## a shorted capacitor of polar (Pca21) Hf0.5Zr0.5O2 (001) between N-ended TiN(111) electrodes, 8 cation planes thick, ordered alloy, rock-salt TiN strained to fit the film, abrupt single-domain model, polarization counted from cubic fluorite, with 1 O removed for each outermost cation at its top interface, polarized toward the top interface, at the interface that the polarization points toward
r2SCAN+rVV10 results
remark: not checked against measurements; an electrode reconstructed; the film reconstructed here
surface density of contacts between the film's Zr and the electrode's Ti: 12.6 per nm²
d_min(Zr_film–Ti_electrode): 2.78 Å
average Zr–Ti contact length (Zr in the film, Ti in the electrode): 3.25 Å
surface density of contacts between the film's Hf and the electrode's Ti: 12.6 per nm²
d_min(Hf_film–Ti_electrode): 2.81 Å
average Hf–Ti contact length (Hf in the film, Ti in the electrode): 3.26 Å